Formula, Space group, Theory, CIELAB lightness, a* (CIELAB colour), b*, Chroma (C*ab)
tetragonal Y₃Cu₄B₄C₃, "I4/mmm, no. 139", r2SCAN, 70, -1, 2, 2
tetragonal YPt₃As, "I4mm, no. 107", r2SCAN, 74, 4, -4, 6
tetragonal CsBeP, "P4/nmm, no. 129", r²SCAN+rVV10, 50, -6, -1, 6
tetragonal Ta₄GaP, "P4/mcc, no. 124", r2SCAN, 79, 1, 2, 2
HfNi5Sb, P4/mmm, r2SCAN, 84, 0.00, 5, 5
ScGa2Sn, P4/mmm, r2SCAN, 87, -2, 6, 6
Zr₂PbC MAX phase, -, r2SCAN, 77, -3, 3, 4
tetragonal CrNi₆Ga, "P4/mmm, no. 123", r2SCAN, 86, 0.00, 4, 4